Simulation summary

TiCu₂Cl₆ (R3) | mTASK | calculated minimum direct energy gap 1.278 eV
Cd3SeTe2 (P63mc) | r2SCAN50 | calculated minimum direct energy gap 3.418 eV
Zn7Se2Te5 (R3m) | rVV10 | calculated minimum direct energy gap 0.380 eV
CdPb₄Te₅ (Immm) | HSE06 | calculated minimum direct energy gap 1.320 eV